First-principles data

## FePtCu2 [#99]
MACE-MPA-0 (machine-learned potential) results
formation energy: -0.1 eV per atom

## URe3O12 [#229]
DFT (r2SCAN) results
formation energy: -2.0 eV per atom

## CuSn2GaO4 [#12]
r2SCAN+D3(BJ)-ATM results
formation energy: -1.4 eV per atom

## CsSrBiBr6 [#149]
optB88-vdW results
remark: doubtful: it includes the strain energy of another functional's geometry
formation energy: -1.8 eV per atom

## BaCuBSe3 [#12]
rev-vdW-DF2 results
remark: doubtful: it includes the strain energy of another functional's geometry
formation energy: -0.7 eV per atom

## MgYPd5AsP [P4mm]
DFT (PBEsol) results
formation energy: -0.8 eV per atom

## HfZr2ZnP [#36]
DFT (PBEsol) results
formation energy: -0.7 eV per atom

## Ca3SnPb2Hg3O6Cl6 [#8]
MACE-MPA-0 (machine-learned potential) results
formation energy: -1.6 eV per atom

## Ca2MgMoO6 [#225]
DFT (PBEsol) results
formation energy: -2.7 eV per atom

## KCuH2 [#12]
hybrid DFT (HSE06) results
remark: doubtful: it includes the strain energy of another functional's geometry
formation energy: -0.2 eV per atom

## Ti10Ga6N [#162]
PET-OMAD-S (machine-learned potential) results
formation energy: -0.7 eV per atom

## TiCoNiZn [#119]
r2SCAN+rVV10 results
formation energy: -0.3 eV per atom

## Zr2TaSi2 [#127]
DFT (PBEsol) results
formation energy: -0.9 eV per atom

## SrInP [P4/nmm]
DFT (PBEsol) results
formation energy: -0.7 eV per atom

## Pd6Ag7Hg [#5]
WC results
remark: doubtful: it includes the strain energy of another functional's geometry
formation energy: -0.1 eV per atom

## RbAuS2 [#63]
mBEEF results
remark: doubtful: it includes the strain energy of another functional's geometry
formation energy: -0.7 eV per atom

## Ag3In [#139]
DFT (PBEsol) results
formation energy: -0.1 eV per atom

## CaSb2F12 [#5]
SevenNet-l3i5+D3(BJ) (machine-learned potential) results
formation energy: -2.7 eV per atom

## Mg2Sc3Ni2 [#65]
PET-OMat-S (machine-learned potential) results
formation energy: -0.3 eV per atom

## 1T-titanium disulfide [#164]
r2SCAN+D3(BJ) results
formation energy: -1.6 eV per atom
experimental value: formation enthalpy = -407.1 kJ/mol (298 K)

## CdSnAsSb [#24]
PET-OMAD-S+D3(BJ) (machine-learned potential) results
formation energy: 0.0 eV per atom

## Zr6NO2 [#58]
DFT (r2SCAN) results
formation energy: -1.8 eV per atom

## MnFe11Ir4 [#221]
MACE-MPA-0 (machine-learned potential) results
formation energy: 0.0 eV per atom

## RuCo2Cu [R3m]
optB88-vdW results
remark: doubtful: it includes the strain energy of another functional's geometry
formation energy: 0.2 eV per atom